rigid-ion Morse (force field) gives fluorite silica a ΔE (vs. P63/mmc phase) of 1134 meV/atom. PET-OMAD-S (machine-learned potential) predicts that MgZn [Pm-3m] has a ΔE (vs. P63/mmc phase) of 3.64 meV/atom. DFT-LDA predicts that BN [P-6m2] (remark: doubtful: it includes the strain energy of another functional's geometry) has a ΔE (vs. P63/mmc phase) of -2.18 meV/atom. SCC-DFTB (tight binding) predicts that carbon (C) [Ia-3, cubic] has a ΔE (vs. P63/mmc phase) of 761.9 meV/atom. GGA-PBE predicts that cubic perovskite strontium titanate has a ΔE (vs. P63/mmc phase) of -37.51 meV/atom. DFT-LDA predicts that h-magnesium oxide [P63/mmc, hexagonal] (wurtzite-type initial configuration) has a ΔE (vs. P63/mmc phase) of 0.00 meV/atom. LDA (VWN) predicts that titanium phosphide (TiP) [P-6m2, hexagonal] (remark: doubtful: it includes the strain energy of another functional's geometry) has a ΔE (vs. P63/mmc phase) of 84.87 meV/atom. DFT-LDA predicts that rock-salt hafnium nitride (remark: doubtful: it includes the strain energy of another functional's geometry) has a ΔE (vs. P63/mmc phase) of -29.26 meV/atom. GGA-PBEsol gives cubic scandium nitride a ΔE (vs. P63/mmc phase) of -146.2 meV/atom. r²SCAN gives cubic strontium manganite (remark: not the ground state; doubtful: it includes the strain energy of another functional's geometry) a ΔE (vs. P63/mmc phase) of 40.02 meV/atom. GGA-PBE predicts that Cs2Te [Fdd2] (remark: doubtful: it includes the strain energy of another functional's geometry) has a ΔE (vs. P63/mmc phase) of 9.07 meV/atom. PET-OMat-S (machine-learned potential) gives indium monosulfide (InS) [F-43m, cubic] (remark: doubtful: it includes the strain energy of another functional's geometry) a ΔE (vs. P63/mmc phase) of 258.0 meV/atom. r²SCAN gives alpha-sodium disulfide a ΔE (vs. P63/mmc phase) of 2.30 meV/atom. DFT-LDA predicts that copper(II) selenide (CuSe) [P4/nmm, tetragonal] (remark: doubtful: it includes the strain energy of another functional's geometry) has a ΔE (vs. P63/mmc phase) of 11.18 meV/atom. PET-OMAD-S (machine-learned potential) gives rock-salt molybdenum mononitride (remark: doubtful: it includes the strain energy of another functional's geometry) a ΔE (vs. P63/mmc phase) of 384.6 meV/atom. r2SCAN+rVV10 gives boron phosphide (BP) [Fmm2, orthorhombic] a ΔE (vs. P63/mmc phase) of 10.02 meV/atom. SevenNet-l3i5 (machine-learned potential) predicts that copper (Cu) [I4/mmm, tetragonal] has a ΔE (vs. P63/mmc phase) of 26.73 meV/atom. PET-OMat-S (machine-learned potential) gives NaCl-type gallium telluride (remark: doubtful: it includes the strain energy of another functional's geometry) a ΔE (vs. P63/mmc phase) of 174.6 meV/atom. GGA-PBEsol gives barium hydride (BaH2) [P42/mnm, tetragonal] a ΔE (vs. P63/mmc phase) of 194.4 meV/atom. r²SCAN gives aluminum nitride (AlN) a ΔE (vs. P63/mmc phase) of -120.0 meV/atom. r²SCAN predicts that R8 Ge [R-3] (remark: doubtful: it includes the strain energy of another functional's geometry) has a ΔE (vs. P63/mmc phase) of 168.9 meV/atom. r²SCAN predicts that Hf2N2S [P-3m1, trigonal] (remark: doubtful: it includes the strain energy of another functional's geometry) has a ΔE (vs. P63/mmc phase) of 16.77 meV/atom. r²SCAN gives WC-type vanadium nitride [P-6m2, hexagonal] (remark: doubtful: it includes the strain energy of another functional's geometry) a ΔE (vs. P63/mmc phase) of -82.42 meV/atom. DFT-LDA gives TiSb [F-43m] (remark: doubtful: it includes the strain energy of another functional's geometry) a ΔE (vs. P63/mmc phase) of 852.9 meV/atom.